Calculated properties

Crystal & Symmetry & Case & Theory & Density of states within about 0.4 eV of the Fermi energy [states/eV per atom] \\
\hline
Ru$_2$CoNi$_3$Al$_6$ & #156 & - & PBEsol & 0.503 \\
ordered ZrIn$_{0.5}$Al$_{0.5}$ & #123 & cadmium-for-aluminum substitution, site fraction 1/8 & PBEsol & 0.680 \\